According to HSE06, diffusion of the pair of substitutional As and a vacancy on Si sites along the Σ9 (221)[1-10] symmetric tilt grain boundary in diamond-cubic Si (charge 0) (remark: not checked against measurements) has a defect segregation energy E$_{seg}$, referenced to the same defect in bulk silicon (negative if bound) of -0.49 eV.